According to HSE06, substitutional Ca on the Al site neighboring substitutional S on the N site in w-aluminum nitride (charge +1, spin 1/2, about Cs symmetry, nucleus: Al with 4 N at 1.85 to 1.97 Å, 1.97 Å from the atom with the most spin) (remark: the isotropic part lacks core polarization) has a ²⁷Al isotropic hyperfine coupling constant of -18.0 MHz and a b(²⁷Al) = (A∥ − A_iso)/2 of 0.80 MHz.
According to r2SCAN on HSE06 geometries, Cl on O's site next to interstitial O in alpha-Al2O3 (R-3c) (charge 0, spin 1/2, about C1 symmetry, nucleus: O with 4 Al at 1.78 to 2.03 Å, 2.2 Å from the atom with the most spin) (remark: this charge is never the stable one) has a quadrupolar coupling constant χ of oxygen-17 of 1.86 MHz and an integrated spin magnetization in the atom's Voronoi volume of 0.036 electrons.
According to HSE06 ΔSCF on r2SCAN+rVV10 geometries, an N atom (in C6H17N3Zr; bonded to 2 C and Zr; N-C 1.44 to 1.45 Å, N-Zr 2.04 Å; one of 2 alike) of the adsorbed product of the step O-Zr(NMe2)3* + H → O-Zr(NMe2)2(NMeCH2)* + H2 (earlier: Zr(NMe2)4 binds at O-H and loses NMe2 as HNMe2) on SiO2(101) (α-cristobalite, single SiOH: 4.9 nm⁻²) (at a coverage of 0.61/nm²) (remark: its lab check passed, but had no case like this; the product may have lower forms) has a N 1s binding energy (referenced to the vacuum level of the adsorbate-free surface, calibrated to one measured line) of 403.12 eV.
At the PBEsol + Landauer transport level, the Zn-doped Σ9 (114)[1-10] symmetric tilt grain boundary in fcc Rh (substituted for Rh, areal solute concentration 0.82 atoms/nm²) (remark: the same calculation in r2SCAN missed its lab check on pure metals' clean boundaries; may not be converged) shows a change in specific resistance relative to the clean grain boundary of 0.047 fΩ m², a specific resistance (resistance × area) of 0.466 fΩ m², a 1 − T̄ (T̄ = mean electron transmission probability) of 52.3 % and a Landauer conductance divided by cross-sectional area of 1.123 ×10¹⁵ S/m².
At the PBEsol level, manganese at the coherent interface between Ir(111) and Ru(0001) (solute coverage 1 atom per 0.77 nm², 1:1 coincidence cell, 0° rotation, Ru strained 0.5% and 0.5%) (remark: not checked against measurements; an idealized interface, with no sites tried inside the Ru) shows a segregation energy at the preferred site with respect to the substitutional position in bulk Ir (negative = exothermic) of 0.05 eV.
According to r2SCAN, an In atom (with a share of the trapped electrons; neighbours O at 2.15, 2.15, 2.22 and 2.31 Å; H at 2.37 Å; nearest metal Ga at 2.74 Å; 2.03 Å from the defect) at an O vacancy holding one H (charge -1; as H on metal; the missing O was bonded to 1 In, 1 Ga and 2 Zn; nearest metals In at 2.0 Å, Zn at 2.0 Å, Zn at 2.1 Å, Ga at 2.2 Å and Zn at 3.4 Å) in amorphous indium gallium zinc oxide with an atomic ratio of In:Ga:Zn = 1:1:2 (remark: a learned potential made the glass; metals trap two of the electrons, and in HSE06 such forms are almost never as stable as charge +1) has an excess s-electron population in the atomic sphere over that of the same atom in the absence of the defect of 0.09.
According to r2SCAN, an In atom (bonded to 5 O; to 6 O without the defect; 2.20 Å from the defect) at an O vacancy (charge +2; the missing O was bonded to 3 In; nearest metals In at 2.1 Å, In at 2.2 Å, In at 2.4 Å, In at 2.8 Å and In at 3.3 Å) in amorphous In2O3 (remark: such values missed their lab check, which had only other elements; a learned potential made the glass) has a quadrupole coupling constant C_Q of ¹¹⁵In of -88 MHz and a quadrupolar asymmetry parameter ηQ of 0.86.
At the r2SCAN+rVV10 level, the etch step *Ti + *Br → TiBr(g) (the Ti is an adatom, and takes Br from the terrace) on Ti(0001) with 0.8×10¹⁴ cm⁻² Br adsorbed on the terrace (A = 1.19 nm² per surface cell) (remark: r2SCAN+rVV10's magnetism here may be an artefact; the open-shell product is less sure) shows a zero-point contribution to ΔE_rxn to the separated products of -0.03 eV.
According to r2SCAN+rVV10, tetragonal P42/nmc Hf0.5Zr0.5O2 with Ca and Ta substituting 6.25% and 12.5% of the cations, respectively (stress-free, Hf13Zr13Ta4Ca2O64 SQS supercell, one configuration) (remark: not checked against measurements; the tetragonal cell is distorted, and is tetragonal only on average) has an average high-frequency dielectric constant ε∞ of 4.84.
According to r2SCAN+rVV10, a shorted capacitor of tetragonal (P4mm) PbTiO3 (001) on SrO-ended SrRuO3(001) and under SrO-ended SrVO3(001) (17 cation planes thick, ending in TiO2, cubic perovskite SrRuO3 and cubic perovskite SrVO3 strained to fit the film, abrupt single-domain model, polarized away from the top interface, reached by spontaneous reversal from the opposite polarity, planes counted from the interface that the polarization points away from) (remark: not checked against measurements) has an out-of-plane polar shift between the cation and anion sublattices at cation layer 13 of 0.22 Å, an out-of-plane polar shift between the cation and anion sublattices at cation layer 14 of 0.27 Å, an out-of-plane polar shift between the cation and anion sublattices at cation layer 15 of 0.22 Å, an out-of-plane polar shift between the cation and anion sublattices at cation layer 16 of 0.27 Å and an out-of-plane polar shift between the cation and anion sublattices at cation layer 17 of 0.18 Å.
At the ωB97M-V/SMD//B3LYP-D4 with no outer waters level, Ru(C2O4)2(OH)(H2O)²⁻ (aq) (octahedral, doublet, ligand bound by 4 carboxyl O; ligand, in any protonation state: oxalate) shows a lowest Wiberg bond index (WBI) among the Ru–carboxyl O bonds of 0.33, a highest Ru–O(carboxyl) Wiberg bond order of 0.41, a Ru–hydroxido Wiberg BO of 0.67 and a Wiberg bond index for Ru–O(aqua) of 0.27.
At the r2SCAN+rVV10 level, a short-circuited CoAl(110)/Hf0.5Zr0.5O2(001)/CoAl(110) capacitor with a ferroelectric Pca2_1 film (film thickness 8 cation planes, chemically ordered alloy, CsCl-structured CoAl strained in-plane to match the film, atomically sharp interfaces, single-domain state, P measured from cubic fluorite) (remark: not checked against measurements; the electrode is strained by up to 6.9%; sensitive to spin) shows an Ez in the film (+z along the out-of-plane polarization) of 6.7 MV/cm.